DFT results

Compound	Space group	System	Theory	Result
CoPb₂TeO₆	R3̄, No. 148	uniaxial [0001] strain of +2.4%	PBEsol+DMFT	maximum long-time d-shell magnetic moment in the paramagnetic phase 2.858 μB; maximum short-time (τ = 0) d-shell moment 2.885 μB
NbW	I41/amd	-	PBEsol+DMFT	maximum long-time d-shell magnetic moment in the paramagnetic phase 0.064 μB; maximum short-time (τ = 0) d-shell moment 1.710 μB; mass enhancement m*/m 1.052
layered perovskite MnRb₂F₄	-	-	PBEsol+DMFT	maximum long-time d-shell magnetic moment in the paramagnetic phase 4.910 μB; maximum short-time (τ = 0) d-shell moment 4.919 μB
In₃Ru	P4₂/mnm, No. 136	ε_biax = +2% in the (110) plane	PBEsol+DMFT	maximum long-time d-shell magnetic moment in the paramagnetic phase 0.000 μB; maximum short-time (τ = 0) d-shell moment 1.457 μB